Simulation summary

- Ag2 At6 Au1 Li3 (No. 157): HISS+SOC (remark: doubtful: it includes the strain energy of another functional's geometry) ΔE_mix vs. P3m1 LiAgAt2 and P3m1 LiAuAt2 0.639 meV per atom